| crystal | case | theory | remark | result |
|---|---|---|---|---|
| A-type La$_2$O$_3$ | Zr incorporated on the La sublattice, charge 0, spin 1/2, about Cs symmetry | HSE06 hybrid DFT | this charge is never the stable one | summed spin population Σρ(La) 0.26 electrons; summed spin population Σρ(O) 0.42 electrons; summed spin population Σρ(Zr) 0.32 electrons |
| zircon (ZrSiO$_4$) | defect pair of La incorporated on the Zr sublattice and La incorporated on the Zr sublattice, charge -1, spin 1/2, about Cs symmetry | r2SCAN on HSE06 geometries | - | summed spin population Σρ(La) 0.02 electrons; summed spin population Σρ(O) 1.01 electrons; summed spin population Σρ(Si) -0.02 electrons; summed spin population Σρ(Zr) -0.01 electrons |
| baddeleyite (ZrO$_2$) | defect pair of La incorporated on the Zr sublattice and Nb incorporated on the Zr sublattice, charge +1, spin 1/2, about C1 symmetry | r2SCAN on HSE06 geometries | a lower, rearranged state exists | summed spin population Σρ(La) 0.02 electrons; summed spin population Σρ(Nb) 0.00 electrons; summed spin population Σρ(O) 1.01 electrons; summed spin population Σρ(Zr) -0.03 electrons |